DFT results

Hf/C co-substituted wurtzite Al$_{0.67}$Sc$_{0.33}$N (4.17% of cation sites Hf, 4.17% of anion sites C), zero stress, one Al$_{30}$Sc$_{16}$Hf$_2$C$_2$N$_{46}$ SQS supercell, coherent switching path through the planar layered-hexagonal structure; DFT (r2SCAN) (remark: the same calculation in r2SCAN+rVV10 missed its lab check; real films switch at far lower fields); intrinsic coercive field from the maximum slope of the switching path, forward: 12.2 MV/cm; backward intrinsic coercive field (maximum-slope estimate from the switching path): 11.6 MV/cm
polar Pca2₁ phase of Hf$_{0.5}$Zr$_{0.5}$O$_2$ with 6.25 cat.% Lu and compensating vacancies on 1.56% of O sites, (111) film, +2% biaxial strain, Hf$_{15}$Zr$_{15}$Lu$_2$O$_{63}$ SQS cell, homogeneous polarization switching via Pbcm with O crossing the cation planes; DFT-PBEsol (remark: the same calculation in r2SCAN+rVV10 missed its lab check; real films switch at far lower fields); intrinsic coercive field from the maximum slope of the switching path, forward: 18.9 MV/cm; backward intrinsic coercive field (maximum-slope estimate from the switching path): 17.7 MV/cm
ZrO$_2$:(La,V) in the polar Pca2₁ phase, on 3.12% and 3.12% of cation sites respectively, stress-free, one Zr$_{30}$LaVO$_{64}$ SQS, homogeneous ferroelectric reversal along the tetragonal-mediated path; DFT (LDA) (remark: the same calculation in r2SCAN+rVV10 missed its lab check; real films switch at far lower fields); intrinsic coercive field from the maximum slope of the switching path, forward: 9.2 MV/cm; backward intrinsic coercive field (maximum-slope estimate from the switching path): 10.6 MV/cm
Ca-Nb co-doped wurtzite GaN with 25% Ca and 12.5% Nb on the cation sites, zero stress, one Ga$_{30}$Ca$_{12}$Nb$_6$N$_{48}$ SQS supercell, coherent switching path through the planar layered-hexagonal structure; DFT (r2SCAN) (remark: the same calculation in r2SCAN+rVV10 missed its lab check; real films switch at far lower fields); intrinsic coercive field from the maximum slope of the switching path, forward: 23.0 MV/cm; backward intrinsic coercive field (maximum-slope estimate from the switching path): 23.2 MV/cm
vacancy-compensated Y-doped Pca2₁ HfO$_2$ (Y on 12.5% of cation sites, vacancies on 3.12% of O sites) with the dopants filling adjacent cation planes normal to b in turn, crossing pathway (O through the cation planes, via Pbcm), uniform ferroelectric switching in a Hf$_{28}$Y$_4$O$_{62}$ supercell at zero stress; DFT (LDA) (remark: the same calculation in r2SCAN+rVV10 missed its lab check; real films switch at far lower fields); intrinsic coercive field from the maximum slope of the switching path, forward: 18.7 MV/cm; backward intrinsic coercive field (maximum-slope estimate from the switching path): 19.9 MV/cm
Ca-Zr co-doped wurtzite GaN with 16.7% Ca and 16.7% Zr on the cation sites, (0001) film, -2% biaxial strain, Ga$_{32}$Ca$_8$Zr$_8$N$_{48}$ SQS cell, homogeneous polarization switching via the h-BN-like structure; DFT (r2SCAN) (remark: the same calculation in r2SCAN+rVV10 missed its lab check; real films switch at far lower fields); intrinsic coercive field from the maximum slope of the switching path, forward: 31.4 MV/cm; backward intrinsic coercive field (maximum-slope estimate from the switching path): 36.0 MV/cm
polar orthorhombic (Pca21) HfO2 with Gd on 6.25% of the cation sites and compensating vacancies on 1.56% of the O sites, (111) film at -1% biaxial strain, one quasi-random Hf30Gd2O63 cell, uniform polarization reversal with oxygen crossing the cation planes, through Pbcm; DFT (LDA) (remark: the same calculation in r2SCAN+rVV10 missed its lab check; real films switch at far lower fields); intrinsic coercive field from the maximum slope of the switching path, forward: 18.6 MV/cm; backward intrinsic coercive field (maximum-slope estimate from the switching path): 18.2 MV/cm
polar orthorhombic (Pca21) Hf0.75Zr0.25O2 with Ge on 3.12% of the cation sites, stress-free, one quasi-random Hf23Zr8GeO64 cell, uniform polarization reversal through the tetragonal structure; DFT (LDA) (remark: the same calculation in r2SCAN+rVV10 missed its lab check; real films switch at far lower fields); intrinsic coercive field from the maximum slope of the switching path, forward: 13.6 MV/cm; backward intrinsic coercive field (maximum-slope estimate from the switching path): 13.2 MV/cm
wurtzite ZnS alloyed with Cd at 50% of the cation sites, zero stress, one Zn$_{24}$Cd$_{24}$S$_{48}$ SQS supercell, coherent switching path through the planar layered-hexagonal structure; r2SCAN+rVV10 (remark: this method missed its lab check; real films switch at far lower fields); intrinsic coercive field from the maximum slope of the switching path, forward: 31.2 MV/cm; backward intrinsic coercive field (maximum-slope estimate from the switching path): 31.3 MV/cm
polar Pca2₁ phase of ZrO$_2$ with 6.25 cat.% La and compensating vacancies on 1.56% of O sites, (111) film, -3% biaxial strain, Zr$_{30}$La$_2$O$_{63}$ SQS cell, homogeneous polarization switching via Pbcm with O crossing the cation planes; r2SCAN+rVV10 (remark: this method missed its lab check; real films switch at far lower fields); intrinsic coercive field from the maximum slope of the switching path, forward: 11.6 MV/cm; backward intrinsic coercive field (maximum-slope estimate from the switching path): 11.6 MV/cm
anion-substituted WZ Al$_{0.75}$Sc$_{0.25}$N ([As] = 2.08% of anions), zero stress, one Al$_{36}$Sc$_{12}$N$_{47}$As SQS supercell, coherent switching path through the planar layered-hexagonal structure; r2SCAN+rVV10 (remark: this method missed its lab check; real films switch at far lower fields); intrinsic coercive field from the maximum slope of the switching path, forward: 19.7 MV/cm; backward intrinsic coercive field (maximum-slope estimate from the switching path): 19.1 MV/cm
wurtzite Zn$_{0.67}$Mg$_{0.33}$O doped with Ga (8.33% of cation sites), charge-compensated by cation vacancies (4.17% of cation sites), zero stress, one Zn$_{26}$Mg$_{16}$Ga$_4$O$_{48}$ SQS supercell, coherent switching path through the planar layered-hexagonal structure; DFT-PBEsol (remark: the same calculation in r2SCAN+rVV10 missed its lab check; real films switch at far lower fields); intrinsic coercive field from the maximum slope of the switching path, forward: 6.6 MV/cm; backward intrinsic coercive field (maximum-slope estimate from the switching path): 5.5 MV/cm
polar Pca2₁ phase of HfO$_2$ with 6.25 cat.% Sc and compensating vacancies on 1.56% of O sites, (001) film, +1% biaxial strain, Hf$_{30}$Sc$_2$O$_{63}$ SQS cell, homogeneous polarization switching via Pbcm with O crossing the cation planes; DFT (r2SCAN) (remark: the same calculation in r2SCAN+rVV10 missed its lab check; real films switch at far lower fields); intrinsic coercive field from the maximum slope of the switching path, forward: 18.9 MV/cm; backward intrinsic coercive field (maximum-slope estimate from the switching path): 18.8 MV/cm
wurtzite ZnO with Sc on 12.5% of the cation sites and compensating vacancies on 6.25% of the cation sites, stress-free, one quasi-random Zn39Sc6O48 cell, uniform polarization reversal through the layered hexagonal structure; DFT-PBEsol (remark: the same calculation in r2SCAN+rVV10 missed its lab check; real films switch at far lower fields); intrinsic coercive field from the maximum slope of the switching path, forward: 9.8 MV/cm; backward intrinsic coercive field (maximum-slope estimate from the switching path): 6.0 MV/cm
polar orthorhombic (Pca21) ZrO2 with La on 6.25% of the cation sites and F on 3.12% of the anion sites, stress-free, one quasi-random Zr30La2O62F2 cell, uniform polarization reversal with the polar and spacer layers swapping roles; r2SCAN+rVV10 (remark: this method missed its lab check; real films switch at far lower fields); intrinsic coercive field from the maximum slope of the switching path, forward: 8.4 MV/cm; backward intrinsic coercive field (maximum-slope estimate from the switching path): 4.8 MV/cm
Ga-La co-doped wurtzite AlN with 12.5% Ga and 12.5% La on the cation sites, zero stress, one Al$_{36}$Ga$_6$La$_6$N$_{48}$ SQS supercell, coherent switching path through the planar layered-hexagonal structure; DFT (LDA) (remark: the same calculation in r2SCAN+rVV10 missed its lab check; real films switch at far lower fields); intrinsic coercive field from the maximum slope of the switching path, forward: 28.9 MV/cm; backward intrinsic coercive field (maximum-slope estimate from the switching path): 29.0 MV/cm
polar orthorhombic (Pca21) HfO2 with Ti on 12.5% of the cation sites, (111) film at -2% biaxial strain, one quasi-random Hf28Ti4O64 cell, uniform polarization reversal with the polar and spacer layers swapping roles; DFT-PBEsol (remark: the same calculation in r2SCAN+rVV10 missed its lab check; real films switch at far lower fields); intrinsic coercive field from the maximum slope of the switching path, forward: 10.3 MV/cm; backward intrinsic coercive field (maximum-slope estimate from the switching path): 10.6 MV/cm
Zn-Ti co-doped wurtzite Al$_{0.75}$Sc$_{0.25}$N with 8.33% Zn and 8.33% Ti on the cation sites, zero stress, one Al$_{28}$Sc$_{12}$Ti$_4$Zn$_4$N$_{48}$ SQS supercell, coherent switching path through the planar layered-hexagonal structure; DFT (LDA) (remark: the same calculation in r2SCAN+rVV10 missed its lab check; real films switch at far lower fields); intrinsic coercive field from the maximum slope of the switching path, forward: 7.6 MV/cm; backward intrinsic coercive field (maximum-slope estimate from the switching path): 6.9 MV/cm
polar orthorhombic (Pca21) ZrO2 with Ba on 6.25% of the cation sites and Ta on 12.5% of the cation sites, stress-free, one quasi-random Zr26Ta4Ba2O64 cell, uniform polarization reversal through the tetragonal structure; DFT-PBEsol (remark: the same calculation in r2SCAN+rVV10 missed its lab check; real films switch at far lower fields); intrinsic coercive field from the maximum slope of the switching path, forward: 9.5 MV/cm; backward intrinsic coercive field (maximum-slope estimate from the switching path): 10.3 MV/cm
polar Pca2₁ phase of ZrO$_2$ with 6.25 cat.% Nd and compensating vacancies on 1.56% of O sites, (111) film, -2% biaxial strain, Zr$_{30}$Nd$_2$O$_{63}$ SQS cell, homogeneous polarization switching via the tetragonal phase; r2SCAN+rVV10 (remark: this method missed its lab check; real films switch at far lower fields); intrinsic coercive field from the maximum slope of the switching path, forward: 8.8 MV/cm; backward intrinsic coercive field (maximum-slope estimate from the switching path): 4.4 MV/cm
Mg-Mo co-doped wurtzite AlN with 6.25% Mg and 2.08% Mo on the cation sites, zero stress, one Al$_{44}$Mg$_3$MoN$_{48}$ SQS supercell, coherent switching path through the planar layered-hexagonal structure; DFT-PBEsol (remark: the same calculation in r2SCAN+rVV10 missed its lab check; real films switch at far lower fields); intrinsic coercive field from the maximum slope of the switching path, forward: 21.7 MV/cm; backward intrinsic coercive field (maximum-slope estimate from the switching path): 22.9 MV/cm
polar orthorhombic (Pca21) HfO$_2$ with Sn on 6.25% of the cation sites, (001) film, 0% biaxial strain, Hf$_{30}$Sn$_2$O$_{64}$ SQS cell, homogeneous polarization switching via Pbcm with O crossing the cation planes; DFT-PBEsol (remark: the same calculation in r2SCAN+rVV10 missed its lab check; real films switch at far lower fields); intrinsic coercive field from the maximum slope of the switching path, forward: 17.4 MV/cm; backward intrinsic coercive field (maximum-slope estimate from the switching path): 17.4 MV/cm
polar Pca2₁ phase of ZrO$_2$ with 6.25 cat.% Lu and compensating vacancies on 1.56% of O sites, (111) film, -2% biaxial strain, Zr$_{30}$Lu$_2$O$_{63}$ SQS cell, homogeneous polarization switching with polar and spacer layers interchanged; r2SCAN+rVV10 (remark: this method missed its lab check; real films switch at far lower fields); intrinsic coercive field from the maximum slope of the switching path, forward: 8.7 MV/cm; backward intrinsic coercive field (maximum-slope estimate from the switching path): 6.2 MV/cm
polar Pca2₁ phase of HfO$_2$ with 6.25 cat.% Lu and compensating vacancies on 1.56% of O sites, (001) film, -2% biaxial strain, Hf$_{30}$Lu$_2$O$_{63}$ SQS cell, homogeneous polarization switching with polar and spacer layers interchanged; r2SCAN+rVV10 (remark: this method missed its lab check; real films switch at far lower fields); intrinsic coercive field from the maximum slope of the switching path, forward: 15.2 MV/cm; backward intrinsic coercive field (maximum-slope estimate from the switching path): 13.3 MV/cm
wurtzite Zn$_{0.67}$Mg$_{0.33}$O alloyed with Ca at 4.17% of the cation sites, zero stress, one Zn$_{30}$Mg$_{16}$Ca$_2$O$_{48}$ SQS supercell, coherent switching path through the planar layered-hexagonal structure; DFT (r2SCAN) (remark: the same calculation in r2SCAN+rVV10 missed its lab check; real films switch at far lower fields); intrinsic coercive field from the maximum slope of the switching path, forward: 11.8 MV/cm; backward intrinsic coercive field (maximum-slope estimate from the switching path): 11.8 MV/cm
Li-Si co-doped wurtzite GaN with 2.08% Li and 4.17% Si on the cation sites, zero stress, one Ga$_{45}$Si$_2$LiN$_{48}$ SQS supercell, coherent switching path through the planar layered-hexagonal structure; DFT-PBEsol (remark: the same calculation in r2SCAN+rVV10 missed its lab check; real films switch at far lower fields); intrinsic coercive field from the maximum slope of the switching path, forward: 39.1 MV/cm; backward intrinsic coercive field (maximum-slope estimate from the switching path): 39.3 MV/cm
Zn/O co-substituted wurtzite AlN (4.17% of cation sites Zn, 4.17% of anion sites O), zero stress, one Al$_{46}$Zn$_2$N$_{46}$O$_2$ SQS supercell, coherent switching path through the planar layered-hexagonal structure; DFT-PBEsol (remark: the same calculation in r2SCAN+rVV10 missed its lab check; real films switch at far lower fields); intrinsic coercive field from the maximum slope of the switching path, forward: 27.5 MV/cm; backward intrinsic coercive field (maximum-slope estimate from the switching path): 27.6 MV/cm
Be-Si co-doped wurtzite AlN with 4.17% Be and 4.17% Si on the cation sites, zero stress, one Al$_{44}$Be$_2$Si$_2$N$_{48}$ SQS supercell, coherent switching path through the planar layered-hexagonal structure; DFT (r2SCAN) (remark: the same calculation in r2SCAN+rVV10 missed its lab check; real films switch at far lower fields); intrinsic coercive field from the maximum slope of the switching path, forward: 32.8 MV/cm; backward intrinsic coercive field (maximum-slope estimate from the switching path): 33.1 MV/cm
Hf$_{0.5}$Zr$_{0.5}$O$_2$:(Ba,Ta) in the polar Pca2₁ phase, on 3.12% and 6.25% of cation sites respectively, at zero stress, one Zr$_{15}$Hf$_{14}$Ta$_2$BaO$_{64}$ SQS realization, spatially uniform switching, roles of polar and spacer layers exchanged; DFT-PBEsol (remark: the same calculation in r2SCAN+rVV10 missed its lab check; real films switch at far lower fields); intrinsic coercive field from the maximum slope of the switching path, forward: 12.2 MV/cm; backward intrinsic coercive field (maximum-slope estimate from the switching path): 11.9 MV/cm
polar Pca2₁ phase of Hf$_{0.5}$Zr$_{0.5}$O$_2$ with 12.5 cat.% Tm and compensating vacancies on 3.12% of O sites, cell relaxed to zero stress, single Hf$_{14}$Zr$_{14}$Tm$_4$O$_{62}$ SQS, all units switched together through Pbcm, oxygen penetrating the cation planes; DFT (r2SCAN) (remark: the same calculation in r2SCAN+rVV10 missed its lab check; real films switch at far lower fields); intrinsic coercive field from the maximum slope of the switching path, forward: 23.6 MV/cm; backward intrinsic coercive field (maximum-slope estimate from the switching path): 29.3 MV/cm
polar orthorhombic (Pca21) Hf0.5Zr0.5O2 with La on 3.12% of the cation sites, Gd on 3.12% of the cation sites and compensating vacancies on 1.56% of the O sites, stress-free, one quasi-random Hf15Zr15LaGdO63 cell, uniform polarization reversal with oxygen crossing the cation planes, through Pbcm; r2SCAN+rVV10 (remark: this method missed its lab check; real films switch at far lower fields); intrinsic coercive field from the maximum slope of the switching path, forward: 16.1 MV/cm; backward intrinsic coercive field (maximum-slope estimate from the switching path): 16.6 MV/cm
Li-Y co-doped wurtzite ZnO with 8.33% Li and 8.33% Y on the cation sites, zero stress, one Zn$_{40}$Li$_4$Y$_4$O$_{48}$ SQS supercell, coherent switching path through the planar layered-hexagonal structure; DFT (LDA) (remark: the same calculation in r2SCAN+rVV10 missed its lab check; real films switch at far lower fields); intrinsic coercive field from the maximum slope of the switching path, forward: 11.6 MV/cm; backward intrinsic coercive field (maximum-slope estimate from the switching path): 12.4 MV/cm